Calculated properties

Crystal  Space group  Theory  Formation energy [eV/atom]
TiNb2Ru3  P4/mmm  PET-MAD-S 1.6 (machine-learned potential)  -0.45